{"formula": "Y3Pt8In", "sg": "#160", "xc": "r²SCAN", "interband ε2 (3 eV)": 15, "interband ε2 (5 eV)": 6.7}
{"formula": "Fe2AuO", "sg": "#46", "xc": "r²SCAN", "field gradient Vzz (O) [×10²¹ V/m²]": -1.98, "field gradient's asymmetry (O)": 0.96, "quadrupole coupling size (O) [MHz]": 1.23, "highest NQR line (O) [MHz]": 0.327}
{"formula": "Ca5In2As6", "sg": "#55", "xc": "r2SCAN+rVV10", "field gradient Vzz (In) [×10²¹ V/m²]": 9.21, "field gradient's asymmetry (In)": 0.24, "quadrupole coupling size (In) [MHz]": 172, "highest NQR line (In) [MHz]": 28.5}
{"formula": "BaInN", "sg": "C2/m", "xc": "r2SCAN+rVV10", "formation energy [eV/atom]": -0.63}